PBE+U gives CoNb2O6 (cobalt niobium oxide) (P4_2/mnm, #136) a me* of 1.80 m0.
PBE+D3(BJ) gives Sn3GeSi2N8 (Pm) (-1.6% biaxial strain in the (010) plane) a me* of 0.26 m0.
DFT-PBE gives GeO8Si2Sn (P1, #1) ((001)-plane biaxial strain: +1%) a me* of 0.67 m0.
DFT (LDA) predicts that cubic O3PbZr (Pm-3m, #221) has a me* of 0.26 m0.
DFT-PBE gives Pb2SnHfO6 (lead tin hafnium oxide) (P4/mmm, #123) (constrained to the Pb2SnTiO6 lattice) a me* of 0.28 m0.
DFT (r2SCAN) gives SnCdO2 (tin cadmium oxide) (Cm, #8) a me* of 0.19 m0.
DFT-PBEsol predicts that Sc2AlGaO6 (scandium aluminum gallium oxide) (R3, #146) has a me* of 0.58 m0.
DFT-PBEsol predicts that AlAs5Ga6P2 (Cm, #8) has a me* of 0.06 m0.